formula & space group & theory & mean electron mass [m_e] \\
\hline
HfDy$_3$Na$_3$S$_8$ & R$\bar{3}$m & DFT-r2SCAN & 0.66 \\
pyrite-type RuTe$_2$ & - & DFT-r2SCAN & 0.29 \\